| Crystal | Symmetry | System | Functional | Remark | Result |
|---|---|---|---|---|---|
| PdPtSe4 | P21/c | - | DFT (PBEsol) | - | near-Fermi-level density of states (DOS, window half-width ≈ 0.4 eV) 0.578 states/eV per atom; G_VRH 29.39 GPa; VRH Young's modulus 81.05 GPa; ν_VRH 0.379; polycrystalline longitudinal sound velocity 4.119 km s⁻¹; transverse acoustic velocity vT in polycrystalline form 1.820 km s⁻¹ |
| Ti₂CrIr intermetallic | P4/mmm | - | mBEEF | - | near-Fermi-level density of states (DOS, window half-width ≈ 0.4 eV) 0.820 states/eV per atom |
| Sr₈Pd₅Au intermetallic | I4̄ | neutral Au self-interstitial, 28-atom cell | DFT (PBEsol) | - | near-Fermi-level density of states (DOS, window half-width ≈ 0.4 eV) 0.455 states/eV per atom |
| CuInSn₂ intermetallic | P4/mmm | Ga dopant on an In site, 25% Ga | HSE06 hybrid DFT | doubtful: the k-mesh, or the interpolation on it, may be too coarse | near-Fermi-level density of states (DOS, window half-width ≈ 0.4 eV) 0.353 states/eV per atom |
| indium(II) telluride-II | - | neutral Te monovacancy, 32-atom cell | DFT-LDA | - | near-Fermi-level density of states (DOS, window half-width ≈ 0.4 eV) 0.407 states/eV per atom |
| La₄GeAs₂ | I4̄2d | Bi dopant on a Ge site, 1 in 4 | HSE06 hybrid DFT | - | near-Fermi-level density of states (DOS, window half-width ≈ 0.4 eV) 0.696 states/eV per atom |
| copper manganese gallium selenide (Cu₂MnGaSe₄) | I4̄2m | Ge dopant on a Ga site, 1 in 4 | mBEEF | - | near-Fermi-level density of states (DOS, window half-width ≈ 0.4 eV) 0.343 states/eV per atom; DOS spin polarization near EF 60.63 %; total magnetization of the cell 17 μB; maximum local spin moment 4.242 μB |
| Hf2Zr2N3 | P-1 | neutral N vacancy (next to 3 Hf and 3 Zr), 28-atom cell | r2SCAN+SOC | - | near-Fermi-level density of states (DOS, window half-width ≈ 0.4 eV) 0.391 states/eV per atom |
| Y₈C₃N | R3̄m | - | r2SCAN meta-GGA | - | near-Fermi-level density of states (DOS, window half-width ≈ 0.4 eV) 0.690 states/eV per atom |
| V₁₂GeAs₃ | Fm3̄ | - | DFT (PBEsol) | - | near-Fermi-level density of states (DOS, window half-width ≈ 0.4 eV) 0.992 states/eV per atom; formation energy referenced to the Pm3̄n phases of V₃Ge and V₃As -2.342 meV/atom |
| MgZrRhNi intermetallic | F4̄3m | - | DFT (PBEsol) | - | near-Fermi-level density of states (DOS, window half-width ≈ 0.4 eV) 0.667 states/eV per atom |
| calcium palladium zinc silicide (Ca₂PdZn₄Si₃) | P4̄m2 | Ni dopant on a Zn site (site 3 of 3), 1 in 12 | r2SCAN meta-GGA | - | near-Fermi-level density of states (DOS, window half-width ≈ 0.4 eV) 0.339 states/eV per atom |